ordered AlAs0.5Sb0.5 in P-4m2, #115, ε_[001] = -2.4%, uniaxial
functional: PET-OMat-S (machine-learned potential)
mean atomic volume: 27 Å³ per atom

scheelite-type CaSeO4
functional: DFT (LDA)
mean atomic volume: 12 Å³ per atom

KYS2 in R-3m, #166, pressure: 6 GPa
functional: DFT-PBEsol
calculated lowest direct band-gap energy E_dir: 2.602 eV

CdSnSeTe in P3m1, #156
functional: DFT (LDA)
mean atomic volume: 31 Å³ per atom